At the r2SCAN+rVV10 level, the band of the skeletal bend at CH bonded to two C and Ru (mixed with the bend of CH bonded to two C and Ru; skeletal bend at Ru bonded to five C and two O; the higher in wavenumber of 2 such; one mode per cell) at the reacting site before the step O-Ru(C5H5)* + H2O + H2O → O-Ru(OH)* + CpH + H2O (earlier: RuCp2 binds at O-H and loses Cp as CpH) on Q³ α-cristobalite SiO2(101) surface (4.9 SiOH nm⁻²) (cell area 1.6 nm²) (remark: such values missed their lab check in r2SCAN+rVV10) shows a harmonic frequency of 824 cm⁻¹.